Formula	Symmetry	Method	Energy width ΔE of the transparent range above the lowest plasmon resonance [eV]	Width of the hyperbolic energy window [eV]	Chroma C*	Perceptual lightness L*	a*	b*
Br5Cu2In6O5	Pmmn, orthorhombic	r²SCAN	0.00	0.73	5	43	-1	5